ordered Ga0.5Al0.5N (F-43m) by DFT-r2SCAN → calculated band gap 3.2 eV